First-principles data

crystal; symmetry; method; near-Fermi-level density of states (DOS, window half-width ≈ 0.4 eV) [states/eV per atom]
AlGa2La3Si3Sr3; C2, no. 5; HSEsol; 0.412
ScGa intermetallic; P21/m, no. 11; SG4; 0.822
Hf2Zr4Ni3Ru3 intermetallic; I4/mmm, no. 139; WC; 0.835
iridium oxide (IrO3); R-3c, no. 167; r²SCAN+SOC; 0.507